Computed values

DFT-PBE predicts that the (001) surface plane of B20 nickel monosilicide (8.9 Å film) (remark: doubtful: it includes the strain energy of another functional's geometry) has an E_surf of 0.77 J m⁻².

SevenNet-l3i5 (machine-learned potential) gives the (010) surface plane of TiNiGe [Pnma] (7.5 Å film) an E_surf of 1.76 J m⁻².

DFT-r2SCAN predicts that the (100) surface of C54 TiGe2 [Fddd] (6.2 Å film) has an E_surf of 1.64 J m⁻².

PET-OMAD-S (machine-learned potential) gives the (001) surface plane of W2MoSi6 [Fmmm] (13.6 Å film) an E_surf of 2.22 J m⁻².

rigid-ion Morse (force field) predicts that the (001) surface plane of magnesium metasilicate perovskite (9.5 Å film) has an E_surf of 1.93 J m⁻².

WC predicts that the (010) surface of ZrWSi [Ima2] (12.5 Å film) (remark: doubtful: it includes the strain energy of another functional's geometry) has an E_surf of 2.90 J m⁻².

PBE+D3(BJ) predicts that the (10-11) surface plane of boron subphosphide [R-3m] (9.5 Å film) (remark: doubtful: it includes the strain energy of another functional's geometry) has an E_surf of 3.68 J m⁻².

MACE-MPA-0 (machine-learned potential) gives the (11-20) surface plane of iron palladium [P-6m2] (6.8 Å film) an E_surf of 1.65 J m⁻².

SevenNet-0 (machine-learned potential) gives the (001) surface plane of rubidium fluoride [Fm-3m] (5.5 Å film) an E_surf of 0.14 J m⁻².

DFT-PBE predicts that the (001) surface plane of S-phase MgCuAl2 (3.5 Å film) (remark: doubtful: it includes the strain energy of another functional's geometry) has an E_surf of 1.43 J m⁻².

SevenNet-l3i5 (machine-learned potential) predicts that the (110) surface plane of CrTi3ZrN5 [I4mm] (6.4 Å film) has an E_surf of 1.21 J m⁻².

DFT-r2SCAN predicts that the (010) surface of Sr2ZnWO6 [P21/c] (8.4 Å film) (remark: doubtful: it includes the strain energy of another functional's geometry) has an E_surf of 1.30 J m⁻².